PET-MAD-S 1.6 (machine-learned potential) gives K2TaNbO6 (Pm) a lowest q = 0 optical phonon frequency ν_opt (minus sign if imaginary) of -104.1 cm^-1.

PET-OMat-S (machine-learned potential) predicts that TaP (P-6m2) has a lowest q = 0 optical phonon frequency ν_opt (minus sign if imaginary) of 338.6 cm^-1.

GFN1-xTB (tight binding) predicts that CaF2-type CoSi2 (under biaxial strain of +1.6% in the (110) plane) has a lowest q = 0 optical phonon frequency ν_opt (minus sign if imaginary) of 292.6 cm^-1.

GFN1-xTB (tight binding) predicts that SiC (P-6m2) has a lowest q = 0 optical phonon frequency ν_opt (minus sign if imaginary) of 13.39 cm^-1.

rigid-ion Morse (force field) predicts that MgZnSn2O6 (R3) has a lowest q = 0 optical phonon frequency ν_opt (minus sign if imaginary) of 142.6 cm^-1.

PET-MAD-S 1.6 (machine-learned potential) gives Rb2PbCdBr6 (P4/mmm) a lowest q = 0 optical phonon frequency ν_opt (minus sign if imaginary) of -38.89 cm^-1.

PET-OMat-S (machine-learned potential) gives ZrSiC2 (P3m1) a lowest q = 0 optical phonon frequency ν_opt (minus sign if imaginary) of 45.62 cm^-1.

PBE gives ScCuTe2 (P3m1) (uniaxially strained by -1% along [11-20]) a lowest q = 0 optical phonon frequency ν_opt (minus sign if imaginary) of 66.03 cm^-1.

MACE-MPA-0+D3(BJ) (machine-learned potential) gives Ba3HfTi2O9 (Amm2) a lowest q = 0 optical phonon frequency ν_opt (minus sign if imaginary) of 82.71 cm^-1.

PET-MAD-S 1.6 (machine-learned potential) predicts that AlY6Li (P-6m2) has a lowest q = 0 optical phonon frequency ν_opt (minus sign if imaginary) of -48.03 cm^-1.

r2SCAN gives WN (P63mc) a lowest q = 0 optical phonon frequency ν_opt (minus sign if imaginary) of 88.70 cm^-1.

SevenNet-0 (machine-learned potential) predicts that TiNbRu2 (Fm-3m) (under an applied pressure of 10 GPa) has a lowest q = 0 optical phonon frequency ν_opt (minus sign if imaginary) of 83.39 cm^-1.

PET-OMat-S+D3(BJ) (machine-learned potential) predicts that MgMnTe2 (P3m1) (remark: not the ground state) has a lowest q = 0 optical phonon frequency ν_opt (minus sign if imaginary) of 30.45 cm^-1.

PBEsol predicts that ZrSiO4 (F-43m) has a lowest q = 0 optical phonon frequency ν_opt (minus sign if imaginary) of 48.67 cm^-1, an average ε_∞ of 2.317, an orientationally averaged refractive index in the long-wavelength limit of 1.522 and a refractive index difference n_e − n_o of 0.000. Experimentally, ZrSiO4 (zircon, I41/amd) has an electronic permittivity of 3.84 (above 10^12 Hz), a refractive index of 1.94 (single crystal, at 589 nm) and a size of the birefringence of 0.055 (single crystal, visible).

SevenNet-l3i5 (machine-learned potential) predicts that Fe3Sb (Pm-3m) has a lowest q = 0 optical phonon frequency ν_opt (minus sign if imaginary) of 61.05 cm^-1.

MACE-MPA-0 (machine-learned potential) gives Cd5HgS3Se3 (P3m1) a lowest q = 0 optical phonon frequency ν_opt (minus sign if imaginary) of 18.62 cm^-1.